Calculated properties

With MACE-MPA-0 (machine-learned potential), we obtain for Ti₂Cd₂TlCs₃O₈ [P4̄] (remark: doubtful: the cell and its end members may not have kept one structure) a mixing energy relative to Cs₂CdTiO₄ and Tl₂CdTiO₄ in the I4̄ structure of 7.644 meV atom⁻¹.